{"compound": "orthorhombic Sr₂Pd₄Sb₃ (strontium palladium antimonide)", "space_group": "Cmce, no. 64", "method": "r2SCAN", "volume [Å^3/atom]": 22.1}
{"compound": "cubic Zr₄Bi₃ intermetallic", "space_group": "I4̄3d, no. 220", "method": "r2SCAN", "volume [Å^3/atom]": 24.5}
{"compound": "rhombohedral Li₂CsSbI₆", "space_group": "R3̄, no. 148", "method": "r2SCAN+rVV10", "volume [Å^3/atom]": 43.8}
{"compound": "tetragonal Ba₃YMg₄ intermetallic", "space_group": "P4/mmm, no. 123", "method": "r2SCAN", "volume [Å^3/atom]": 37.6}
{"compound": "rhombohedral Cr₂Te₂Se", "space_group": "R3̄m, no. 166", "method": "r2SCAN+rVV10", "volume [Å^3/atom]": 23.7}
{"compound": "orthorhombic Ni₄La₃Ge₂Si₂", "space_group": "Immm, no. 71", "method": "r2SCAN", "volume [Å^3/atom]": 18.8}
{"compound": "orthorhombic Cr₂Ba₃SbO₉", "space_group": "Ama2, no. 40", "method": "r2SCAN+U", "volume [Å^3/atom]": 13.3}
{"compound": "rhombohedral RaPuF₆ (radium plutonium fluoride)", "space_group": "R3̄m, no. 166", "method": "r2SCAN", "volume [Å^3/atom]": 28.3}
{"compound": "monoclinic ZrNb₅C₄ (zirconium niobium carbide)", "space_group": "C2/m, no. 12", "method": "r2SCAN", "volume [Å^3/atom]": 13.5}
{"compound": "Sr2Pb2Cu2RuO8Cl", "space_group": "P4/mmm", "method": "r2SCAN+U", "volume [Å^3/atom]": 14.4}
{"compound": "monoclinic Sr₂RhSb₂ (strontium rhodium antimonide)", "space_group": "C2/m, no. 12", "method": "r2SCAN+rVV10", "volume [Å^3/atom]": 28.4}
{"compound": "tetragonal Cu₂AuInS₄ (copper gold indium sulfide)", "space_group": "I4̄2m, no. 121", "method": "r2SCAN", "volume [Å^3/atom]": 20.4}
{"compound": "triclinic C₁₀H₁₈N₄O₄S₃", "space_group": "P1̄, no. 2", "method": "r2SCAN+rVV10", "volume [Å^3/atom]": 9.9}
{"compound": "Cs2BaCdBi2", "space_group": "Pmc21", "method": "r2SCAN+rVV10", "volume [Å^3/atom]": 40.8}
{"compound": "trigonal MgHf₂Pd₃ intermetallic", "space_group": "P3̄m1, no. 164", "method": "r2SCAN", "volume [Å^3/atom]": 17.5}
{"compound": "monoclinic K₂Y₄Cu₄S₉ (potassium yttrium copper sulfide)", "space_group": "C2/m, no. 12", "method": "r2SCAN", "volume [Å^3/atom]": 21.2}